Calculated properties

At the PBE+D3(BJ) level, cubic Ca4GeBr4 in P-43m shows a formation energy per atom of -1.44 eV atom⁻¹.